First-principles data

We ran r2SCAN+D3(BJ) on nitrogen (N) [C2/m] (at 1 GPa) and found that its CBM effective mass is 1.74 mₑ.